{"compound": "Sc3GaO6", "space_group": "R-3, #148", "method": "r²SCAN", "K_0 [GPa]": 190}
{"compound": "Pb11In6SnTe12I6", "space_group": "Cm, #8", "method": "r²SCAN+rVV10", "K_0 [GPa]": 24}